Calculated properties

Q: What does G0W0@ωB97X-D3(BJ)//ωB97X-D3(BJ) give for gaseous SF3Cl (name: chlorotrifluorosulfur) (remark: not checked against measurements)?
A: The E_B of occupied level 12 (numbered from the HOMO, degenerate levels grouped) is 24.3 eV, the E_B of occupied level 13 (numbered from the HOMO, degenerate levels grouped) is 28.3 eV, the E_B of occupied level 14 (numbered from the HOMO, degenerate levels grouped) is 37.3 eV and the E_B of occupied level 15 (numbered from the HOMO, degenerate levels grouped) is 40.3 eV.